First-principles data

We ran HSE06 (relaxed in HSE06) on interstitial O in amorphous In-Ga oxide (In:Ga = 1:1) (at a site where it rests at charge 0 as a peroxide ion, with O bonded to In at 2.17 Å, In at 2.19 Å, and O bonded to Ga at 1.96 Å, Ga at 2.20 Å, In at 2.29 Å) (remark: a learned potential made the glass; not checked against measurements, and a related check on crystals missed; one site in one model) and found that its trap depth Ec − Et (0/1−) is 0.48 eV, its trap depth Ec − Et (1−/2−) is 1.54 eV, its trap level Et − Ev (0/2−) is 1.89 eV, its acceptor ionization energy (0/1−) is 2.43 eV and its trap level Et − Ev (1−/2−) is 1.36 eV.
We ran HSE06 on an O vacancy holding two H in amorphous Ga-Zn oxide (Ga:Zn = 2:1) (mean over sites) (remark: a learned potential made the glass; not checked against measurements; the RPA puts such levels lower in energy) and found that its trap depth Ec − Et (2+/0) is 0.07 eV and its Ec − E(+2/0), both charge states taken after any downhill hop is 0.12 eV.